Calculations on BaMg2Sb2 [I4/mmm] with HSE06 yield a computed smallest direct gap of 1.260 eV.

With MN15, we obtain for AlCuS4Zn2 [I-42m] a computed smallest direct gap of 4.793 eV.